First-principles data

1. MnAl<sub>2</sub>Sb<sub>2</sub>(PO<sub>4</sub>)<sub>6</sub> (space group P2<sub>1</sub>/c, monoclinic): r2SCAN+U shifted to the HSE06 gap onset of direct absorption at 1 per μm 4.75 eV, computed onset above band gap 0.55 eV, onset of direct absorption at 10 per μm 6.92 eV, direct absorption at 589 nm 0.00 per μm, efficiency of an ideal solar cell 0.5 μm thick by direct absorption 0.0 %
2. hexahydroborite (Ca[B(OH)<sub>4</sub>]<sub>2</sub>·2H<sub>2</sub>O): r2SCAN+rVV10 shifted to the HSE06 gap onset of direct absorption at 1 per μm 7.85 eV, computed onset above band gap 0.33 eV, onset of direct absorption at 10 per μm 8.66 eV, direct absorption at 589 nm 0.00 per μm, efficiency of an ideal solar cell 0.5 μm thick by direct absorption 0.0 %
3. Li<sub>14</sub>Mn<sub>2</sub>Se<sub>9</sub> (space group P-3, trigonal): r2SCAN shifted to the HSE06 gap onset of direct absorption at 1 per μm 3.87 eV, computed onset above band gap 0.32 eV, onset of direct absorption at 10 per μm 4.65 eV, direct absorption at 589 nm 0.00 per μm, efficiency of an ideal solar cell 0.5 μm thick by direct absorption 0.2 %
4. AgPbBrCl<sub>2</sub> (space group P2<sub>1</sub>/m, monoclinic): r2SCAN+rVV10 shifted to the HSE06 gap onset of direct absorption at 1 per μm 3.40 eV, computed onset above band gap 0.09 eV, onset of direct absorption at 10 per μm 3.99 eV, direct absorption at 589 nm 0.00 per μm, efficiency of an ideal solar cell 0.5 μm thick by direct absorption 1.8 %
5. CsTlI2 (space group No. 123): r2SCAN+rVV10 shifted to the HSE06 gap onset of direct absorption at 1 per μm 3.87 eV, computed onset above band gap 0.47 eV, onset of direct absorption at 10 per μm 4.31 eV, direct absorption at 589 nm 0.00 per μm, efficiency of an ideal solar cell 0.5 μm thick by direct absorption 0.1 %
6. Ca2Zr3O8 (space group C2/m): r2SCAN shifted to the HSE06 gap onset of direct absorption at 1 per μm 5.81 eV, computed onset above band gap 0.42 eV, onset of direct absorption at 10 per μm 5.99 eV, direct absorption at 589 nm 0.00 per μm, efficiency of an ideal solar cell 0.5 μm thick by direct absorption 0.0 %
7. NaFeCr2O8 (space group C2/m): r2SCAN+U shifted to the HSE06 gap onset of direct absorption at 1 per μm 3.32 eV, computed onset above band gap 0.22 eV, onset of direct absorption at 10 per μm 3.41 eV, direct absorption at 589 nm 0.00 per μm, efficiency of an ideal solar cell 0.5 μm thick by direct absorption 2.3 %
8. C<sub>13</sub>H<sub>10</sub>CuN<sub>2</sub>O<sub>4</sub> (space group P2<sub>1</sub>, monoclinic): r2SCAN+rVV10 shifted to the HSE06 gap onset of direct absorption at 1 per μm 4.00 eV, computed onset above band gap 0.24 eV, onset of direct absorption at 10 per μm 4.72 eV, direct absorption at 589 nm 0.00 per μm, efficiency of an ideal solar cell 0.5 μm thick by direct absorption 0.0 %
9. Mn2ScTaO6 (space group P21/c): r2SCAN+U shifted to the HSE06 gap onset of direct absorption at 1 per μm 4.46 eV, computed onset above band gap 0.17 eV, onset of direct absorption at 10 per μm 4.85 eV, direct absorption at 589 nm 0.00 per μm, efficiency of an ideal solar cell 0.5 μm thick by direct absorption 0.0 %
10. Na<sub>3</sub>Ce<sub>2</sub>YSe<sub>6</sub> (space group C2/m, monoclinic): r2SCAN+rVV10 shifted to the HSE06 gap onset of direct absorption at 1 per μm 3.13 eV, computed onset above band gap 0.27 eV, onset of direct absorption at 10 per μm 5.07 eV, direct absorption at 589 nm 0.00 per μm, efficiency of an ideal solar cell 0.5 μm thick by direct absorption 2.3 %
11. CuMn<sub>2</sub>(PO<sub>4</sub>)<sub>2</sub> (space group P-1, triclinic): r2SCAN+U shifted to the HSE06 gap onset of direct absorption at 1 per μm 2.79 eV, computed onset above band gap 0.05 eV, onset of direct absorption at 10 per μm 2.91 eV, direct absorption at 589 nm 0.00 per μm, efficiency of an ideal solar cell 0.5 μm thick by direct absorption 6.9 %
12. KNaNdNbO<sub>5</sub> (space group P4/nmm, tetragonal): r2SCAN shifted to the HSE06 gap (remark: 4f levels left out) onset of direct absorption at 1 per μm 5.69 eV, computed onset above band gap 0.82 eV, onset of direct absorption at 10 per μm 5.81 eV, direct absorption at 589 nm 0.00 per μm, efficiency of an ideal solar cell 0.5 μm thick by direct absorption 0.0 %
13. C<sub>17</sub>H<sub>9</sub>F<sub>4</sub>N (space group P-1, triclinic): r2SCAN+rVV10 shifted to the HSE06 gap onset of direct absorption at 1 per μm 3.82 eV, computed onset above band gap 0.16 eV, onset of direct absorption at 10 per μm 3.86 eV, direct absorption at 589 nm 0.00 per μm, efficiency of an ideal solar cell 0.5 μm thick by direct absorption 0.3 %
14. Li<sub>4</sub>CoGeO<sub>6</sub> (space group C2, monoclinic): r2SCAN+U shifted to the HSE06 gap onset of direct absorption at 1 per μm 2.93 eV, computed onset above band gap 0.07 eV, onset of direct absorption at 10 per μm 3.58 eV, direct absorption at 589 nm 0.00 per μm, efficiency of an ideal solar cell 0.5 μm thick by direct absorption 4.8 %
15. KNaAg<sub>2</sub>I<sub>4</sub> (space group I222, orthorhombic): r2SCAN+rVV10 shifted to the HSE06 gap onset of direct absorption at 1 per μm 3.50 eV, computed onset above band gap 0.94 eV, onset of direct absorption at 10 per μm 3.92 eV, direct absorption at 589 nm 0.00 per μm, efficiency of an ideal solar cell 0.5 μm thick by direct absorption 0.9 %
16. GaMoO4F (space group P4/nmm): r2SCAN shifted to the HSE06 gap onset of direct absorption at 1 per μm 4.98 eV, computed onset above band gap 0.51 eV, onset of direct absorption at 10 per μm 5.25 eV, direct absorption at 589 nm 0.00 per μm, efficiency of an ideal solar cell 0.5 μm thick by direct absorption 0.0 %
17. Li(NH<sub>3</sub>)BH<sub>4</sub> (space group Pnma, orthorhombic): r2SCAN+rVV10 shifted to the HSE06 gap onset of direct absorption at 1 per μm 7.42 eV, computed onset above band gap 0.04 eV, onset of direct absorption at 10 per μm 8.23 eV, direct absorption at 589 nm 0.00 per μm, efficiency of an ideal solar cell 0.5 μm thick by direct absorption 0.0 %
18. RaSr<sub>2</sub>In<sub>6</sub>O<sub>12</sub> (space group P-6, hexagonal): r2SCAN shifted to the HSE06 gap onset of direct absorption at 1 per μm 3.69 eV, computed onset above band gap 0.34 eV, onset of direct absorption at 10 per μm 4.44 eV, direct absorption at 589 nm 0.00 per μm, efficiency of an ideal solar cell 0.5 μm thick by direct absorption 0.8 %
19. Li5WBr8 (space group No. 65): r2SCAN+U shifted to the HSE06 gap onset of direct absorption at 1 per μm 3.37 eV, computed onset above band gap 0.02 eV, onset of direct absorption at 10 per μm 4.22 eV, direct absorption at 589 nm 0.00 per μm, efficiency of an ideal solar cell 0.5 μm thick by direct absorption 1.1 %
20. C<sub>26</sub>H<sub>24</sub>Cl<sub>6</sub>N<sub>2</sub>O<sub>2</sub>Pt (space group P-1, triclinic): r2SCAN+rVV10 shifted to the HSE06 gap onset of direct absorption at 1 per μm 2.99 eV, computed onset above band gap 0.16 eV, onset of direct absorption at 10 per μm 3.36 eV, direct absorption at 589 nm 0.00 per μm, efficiency of an ideal solar cell 0.5 μm thick by direct absorption 4.7 %
21. BaGeWO<sub>6</sub> (space group P-31c, trigonal): r2SCAN shifted to the HSE06 gap onset of direct absorption at 1 per μm 4.49 eV, computed onset above band gap 0.65 eV, onset of direct absorption at 10 per μm 4.94 eV, direct absorption at 589 nm 0.00 per μm, efficiency of an ideal solar cell 0.5 μm thick by direct absorption 0.0 %
22. ScZrTaO6 (space group P42nm): r2SCAN shifted to the HSE06 gap onset of direct absorption at 1 per μm 5.54 eV, computed onset above band gap 0.61 eV, onset of direct absorption at 10 per μm 5.58 eV, direct absorption at 589 nm 0.00 per μm, efficiency of an ideal solar cell 0.5 μm thick by direct absorption 0.0 %
23. K5TlBr6 (space group C2/m): r2SCAN+rVV10 shifted to the HSE06 gap onset of direct absorption at 1 per μm 5.08 eV, computed onset above band gap 0.03 eV, onset of direct absorption at 10 per μm 5.31 eV, direct absorption at 589 nm 0.00 per μm, efficiency of an ideal solar cell 0.5 μm thick by direct absorption 0.0 %
24. V2O3F3 (space group Cm): r2SCAN+U+rVV10 shifted to the HSE06 gap onset of direct absorption at 1 per μm 3.05 eV, computed onset above band gap 0.40 eV, onset of direct absorption at 10 per μm 4.65 eV, direct absorption at 589 nm 0.00 per μm, efficiency of an ideal solar cell 0.5 μm thick by direct absorption 3.1 %